Computed values

crystal; method; remark; hopping rate per path for step descent at 25 °C [s⁻¹]; hopping rate per path for step descent at 100 °C [s⁻¹]; hopping rate per path for step descent at 250 °C [s⁻¹]; hopping rate per path for step descent at 400 °C [s⁻¹]
isolated Cu adatom at an Ru-alloyed B-type step edge on Cu(111) (Ru in alternate edge sites); transition-state theory on PBEsol; "the same calculation in r2SCAN+rVV10 missed its lab check on barriers; the added element's arrangement is assumed"; 780000; 1.5e+07; 4.6e+08; 3e+09